Computed values

According to HSE06, GeSnPAs (I2<sub>1</sub>2<sub>1</sub>2<sub>1</sub>) has an electronic density of states near the Fermi level (within about 0.2 eV) of 0.190 states/eV per atom.